{"compound": "ErBO3", "space_group": "No. 167", "method": "r2SCAN meta-GGA", "density [g cm⁻³]": 6.54, "decomposition energy (negative if stable) [meV per atom]": 23}
{"compound": "BaFe3Si3", "space_group": "No. 176", "method": "r2SCAN meta-GGA", "density [g cm⁻³]": 4.51, "decomposition energy (negative if stable) [meV per atom]": 284, "cohesive energy of the solid [eV atom⁻¹]": 4.34, "N(EF) [per eV per atom]": 0.32}
{"compound": "Na4YNbO6", "space_group": "No. 5", "method": "DFT (PBEsol)", "density [g cm⁻³]": 4.08, "decomposition energy (negative if stable) [meV per atom]": 2}
{"compound": "Al7C3N3", "space_group": "No. 186", "method": "r2SCAN meta-GGA", "density [g cm⁻³]": 3.09, "decomposition energy (negative if stable) [meV per atom]": 71, "cohesive energy of the solid [eV atom⁻¹]": 5.60, "expt.": "density 3.102 g/cm³ (X-ray density, X-ray diffraction)"}
{"compound": "TaSe", "space_group": "No. 166", "method": "r2SCAN+rVV10", "density [g cm⁻³]": 10.27, "decomposition energy (negative if stable) [meV per atom]": 62, "cohesive energy of the solid [eV atom⁻¹]": 6.21, "N(EF) [per eV per atom]": 0.34}
{"compound": "Ta2Co5Ni", "space_group": "Amm2", "method": "r2SCAN meta-GGA", "density [g cm⁻³]": 12.54, "cohesive energy of the solid [eV atom⁻¹]": 5.66, "N(EF) [per eV per atom]": 0.342}
{"compound": "PdAuRe2N4", "space_group": "P-3m1", "method": "r2SCAN meta-GGA", "density [g cm⁻³]": 13.30, "decomposition energy (negative if stable) [meV per atom]": -1, "cohesive energy of the solid [eV atom⁻¹]": 5.33, "N(EF) [per eV per atom]": 0.12}
{"compound": "Lu7AgGe4O20", "space_group": "No. 2", "method": "r2SCAN meta-GGA", "density [g cm⁻³]": 7.57, "cohesive energy of the solid [eV atom⁻¹]": 6.11}
{"compound": "YTaN2", "space_group": "No. 62", "method": "r2SCAN meta-GGA", "density [g cm⁻³]": 9.86, "decomposition energy (negative if stable) [meV per atom]": 26, "cohesive energy of the solid [eV atom⁻¹]": 7.05, "N(EF) [per eV per atom]": 0.10}
{"compound": "PbPtTe", "space_group": "P213", "method": "DFT (PBEsol)", "density [g cm⁻³]": 12.16, "decomposition energy (negative if stable) [meV per atom]": -25, "N(EF) [per eV per atom]": 0.23}
{"compound": "BiScHfGeSe6", "space_group": "No. 31", "method": "r2SCAN+D4", "density [g cm⁻³]": 6.13, "decomposition energy (negative if stable) [meV per atom]": 25}
{"compound": "LiSbO2", "space_group": "C2/c", "method": "optB86b-vdW", "density [g cm⁻³]": 4.39, "decomposition energy (negative if stable) [meV per atom]": 48}
{"compound": "HfZrN2IBr", "space_group": "P2", "method": "r2SCAN meta-GGA", "density [g cm⁻³]": 5.79, "decomposition energy (negative if stable) [meV per atom]": 4, "cohesive energy of the solid [eV atom⁻¹]": 5.82}
{"compound": "Ti6N5", "space_group": "No. 193", "method": "r2SCAN meta-GGA", "density [g cm⁻³]": 5.16, "decomposition energy (negative if stable) [meV per atom]": 176, "cohesive energy of the solid [eV atom⁻¹]": 6.41, "N(EF) [per eV per atom]": 0.48}
{"compound": "Ba3Y4O9", "space_group": "R3", "method": "r2SCAN meta-GGA", "density [g cm⁻³]": 5.55, "decomposition energy (negative if stable) [meV per atom]": 11, "cohesive energy of the solid [eV atom⁻¹]": 6.48}
{"compound": "Na2Ti4O9", "space_group": "No. 2", "method": "r2SCAN+rVV10", "density [g cm⁻³]": 3.63, "decomposition energy (negative if stable) [meV per atom]": 11, "cohesive energy of the solid [eV atom⁻¹]": 6.30}
{"compound": "Be2Al3As3Te2", "space_group": "No. 44", "method": "r2SCAN meta-GGA", "density [g cm⁻³]": 4.22, "decomposition energy (negative if stable) [meV per atom]": 15, "cohesive energy of the solid [eV atom⁻¹]": 3.70}
{"compound": "Nd10SiO4(AsO4)9", "space_group": "No. 82", "method": "r2SCAN meta-GGA", "density [g cm⁻³]": 6.08, "decomposition energy (negative if stable) [meV per atom]": 22}
{"compound": "Pd5AuGe", "space_group": "No. 123", "method": "r2SCAN meta-GGA", "density [g cm⁻³]": 11.96, "decomposition energy (negative if stable) [meV per atom]": 9, "cohesive energy of the solid [eV atom⁻¹]": 4.24, "N(EF) [per eV per atom]": 0.36}
{"compound": "BiAsO3", "space_group": "No. 33", "method": "r2SCAN meta-GGA", "density [g cm⁻³]": 6.45, "decomposition energy (negative if stable) [meV per atom]": 40, "cohesive energy of the solid [eV atom⁻¹]": 4.04}
{"compound": "NaPb6GdTh8Cl48", "space_group": "No. 147", "method": "r2SCAN+rVV10", "density [g cm⁻³]": 4.21, "decomposition energy (negative if stable) [meV per atom]": 77, "cohesive energy of the solid [eV atom⁻¹]": 4.34}
{"compound": "Nb2HgC", "space_group": "No. 164", "method": "r2SCAN meta-GGA", "density [g cm⁻³]": 10.44, "decomposition energy (negative if stable) [meV per atom]": 34, "cohesive energy of the solid [eV atom⁻¹]": 5.64, "N(EF) [per eV per atom]": 0.46}
{"compound": "CuZnAlTe3", "space_group": "No. 8", "method": "r2SCAN+rVV10", "density [g cm⁻³]": 5.44, "decomposition energy (negative if stable) [meV per atom]": 10, "cohesive energy of the solid [eV atom⁻¹]": 3.28}
{"compound": "Hf2SnN4", "space_group": "No. 227", "method": "r2SCAN meta-GGA", "density [g cm⁻³]": 9.52, "decomposition energy (negative if stable) [meV per atom]": 28, "cohesive energy of the solid [eV atom⁻¹]": 6.24, "N(EF) [per eV per atom]": 0.00}
{"compound": "La2Th2Ge3", "space_group": "No. 199", "method": "r2SCAN meta-GGA", "density [g cm⁻³]": 8.13, "cohesive energy of the solid [eV atom⁻¹]": 5.33, "N(EF) [per eV per atom]": 0.92}
{"compound": "Nd7B8C8TeSeS3", "space_group": "No. 41", "method": "r2SCAN+rVV10", "density [g cm⁻³]": 5.88, "decomposition energy (negative if stable) [meV per atom]": 16, "N(EF) [per eV per atom]": 0.12}
{"compound": "SmN", "space_group": "No. 225", "system": "without spin polarization", "method": "r2SCAN meta-GGA", "density [g cm⁻³]": 8.46, "expt.": "SmN (NaCl type, Fm-3m): density 8.495 g/cm³"}
{"compound": "DySF", "space_group": "P4/nmm", "method": "r2SCAN+rVV10", "density [g cm⁻³]": 7.45, "decomposition energy (negative if stable) [meV per atom]": -38, "expt.": "density 7.31 g/cm³ (tetragonal PbFCl type, X-ray density)"}
{"compound": "Na3Ti6O14", "space_group": "No. 6", "method": "r2SCAN meta-GGA", "density [g cm⁻³]": 3.29, "cohesive energy of the solid [eV atom⁻¹]": 6.04}
{"compound": "MnV2O7", "space_group": "C2/c", "method": "r2SCAN+U", "density [g cm⁻³]": 4.47, "decomposition energy (negative if stable) [meV per atom]": 87}
{"compound": "Ti3WN5", "space_group": "No. 160", "method": "r2SCAN meta-GGA", "density [g cm⁻³]": 6.85, "cohesive energy of the solid [eV atom⁻¹]": 6.36, "N(EF) [per eV per atom]": 0.30}
{"compound": "NaTaN2", "space_group": "Pmmn", "method": "r2SCAN+rVV10", "density [g cm⁻³]": 8.25, "cohesive energy of the solid [eV atom⁻¹]": 5.88}